First-principles data

Within PET-OMat-S (machine-learned potential), ordered Zr0.5Ti3.5AuAg in I4mm, #107 is found to have a V/N of 17.8 Å³ per atom.
Sr3Nb2O8 in R-3m, #166 was studied in PBEsol, where its V/N equals 15.5 Å³ per atom.